First-principles data

| Formula | Space group | Case | Functional | Remark | Result |
|---|---|---|---|---|---|
| cubic SnCuRhMg | F-43m | (110)-oriented surface, 8.9-Å-thick slab | DFT (PBEsol) | - | surface energy 1.0 J m⁻² |
| trigonal Ga5In3Se5S3 | P3m1 | neutral selenium vacancy (site 1 of 5), 64 atoms per supercell, pure elements as reference | rVV10 | - | E_form 2.7 eV |
| triclinic Sn2In2Ag5 | P-1 | - | HISS | - | calculated band gap 0.0 eV |
| orthorhombic CdCa2Sb2 | Pnma | (010)-oriented surface, 6.9-Å-thick slab | HISS+SOC | - | ionisation energy 4.4 eV |
| cubic Al12Co | Im-3 | (001)-oriented surface, 7.4-Å-thick slab | EAM (force field) | - | surface energy 1.2 J m⁻² |
| monoclinic B2Al8P2Sb7As | Pm | - | DFT (PBEsol) | - | formation enthalpy 0.0 eV per atom |
| tetragonal Au4La3Sr | P4/mmm | neutral strontium on the lanthanum site (site 3 of 3), 32 atoms per supercell, pure elements as reference | optB86b-vdW | doubtful: it includes the strain energy of another functional's geometry | E_form 0.1 eV |
| tetragonal Al3Ni2Pd | P4/mmm | (101)-oriented surface, 8.3-Å-thick slab | optB86b-vdW | - | work function Φ 4.6 eV |
| orthorhombic Al2Ga3B3P8 | P222 | neutral phosphorus vacancy (next to 1 B), 32 atoms per supercell, pure elements as reference | DFT (PBEsol) | doubtful | E_form 2.7 eV |
| rutile vanadium dioxide | - | (101)-oriented surface, 4.8-Å-thick slab | PBEsol+SOC | doubtful: it includes the strain energy of another functional's geometry | surface energy 0.9 J m⁻² |
| tetragonal ZrScS | P4/nmm | scandium-site indium, 1 out of 8 | r2SCAN meta-GGA | doubtful | lattice parameter c 9.241 Å |
| La6ZnIn | I4/mmm | (100) surface, 13.2 Å film | HSE06 hybrid DFT | - | density of states N(E) averaged over approximately E_F ± 0.2 eV 0.951 states/eV per atom |
| orthorhombic USeTe | Pnma | - | BEEF-vdW | - | density of states N(E) averaged over approximately E_F ± 0.4 eV 1.517 states/eV per atom; spin polarization around the Fermi energy 91.33 %; highest spin moment of any atom 2.175 μB |
| BeSiAs2 | Pmn21 | - | DFT-LDA | doubtful: it includes the strain energy of another functional's geometry | formation enthalpy -0.1 eV per atom |
| monoclinic Cd3MgS2Te2 | Cm | - | PET-OMat-S (machine-learned potential) | - | arithmetic mean of the Voigt and Reuss shear moduli 15.35 GPa; Hill-averaged Young's modulus 41.10 GPa; Poisson's ratio from the Hill-averaged bulk and shear moduli 0.338; longitudinal sound velocity v_l (polycrystalline) 3.655 km s⁻¹; transverse elastic wave velocity in the polycrystal 1.806 km s⁻¹; Debye temperature (elastic) 194.2 K |
| tetragonal Mg2OS | I-42d | - | DFT (PBEsol) | - | arithmetic mean of the Voigt and Reuss shear moduli 25.43 GPa; Hill-averaged Young's modulus 69.18 GPa; elastic stiffness c11 116.9 GPa; elastic stiffness c12 72.33 GPa; elastic stiffness c13 77.39 GPa; elastic stiffness c33 79.78 GPa |